Calculated properties

compound; case; functional; remark; singlet–triplet splitting E(S) − E(T) [kJ mol⁻¹]
gaseous Ni(SiH3)Cp; -; PW6B95-D3(BJ)//ωB97X-D3(BJ); the singlet is spin-contaminated, so the true gap may be twice this; 33.7
gaseous CuOCl; -; PW6B95-D3(BJ)//ωB97X-D3(BJ); the singlet is spin-contaminated, so the true gap may be twice this; 39.4
gaseous PtHF5; -; ωB97M-V//ωB97X-D3(BJ); "the singlet is spin-contaminated, so the true gap may be twice this; a species has a lower, rearranged form; strong spin-orbit coupling is left out"; 7.3
gaseous Co(N(CH3)2)(CO)3; -; ωB97M-V//ωB97X-D3(BJ); a ground state's spin is unsure; 21.5
gaseous MoO2; -; PBE0-D3(BJ)//ωB97X-D3(BJ); the singlet is spin-contaminated, so the true gap may be twice this; 24.7
gaseous MoI4; -; ωB97M-V//ωB97X-D3(BJ); the singlet is spin-contaminated, so the true gap may be twice this; 33.4
gaseous IrCp(CO); -; r2SCAN-D4//ωB97X-D3(BJ); "the singlet is spin-contaminated, so the true gap may be twice this; strong spin-orbit coupling is left out"; 11.7
gaseous Ni(CH3)Cp; -; ωB97M-V//ωB97X-D3(BJ); the singlet is spin-contaminated, so the true gap may be twice this; 40.9
gaseous RhO(acac); acac: acetylacetonate; ωB97M-V//ωB97X-D3(BJ); the singlet is spin-contaminated, so the true gap may be twice this; 28.7
gaseous RhHCl2; -; r2SCAN-D4//ωB97X-D3(BJ); -; 26.8
gaseous Co(OSi(OH)3)(CO)2; -; PBE0-D3(BJ)//ωB97X-D3(BJ); -; 36.2
gaseous RuO(tmm)(CO)2; tmm: trimethylenemethane; r2SCAN-D4//ωB97X-D3(BJ); "the singlet is spin-contaminated, so the true gap may be twice this; a species has a lower, rearranged form"; 29.3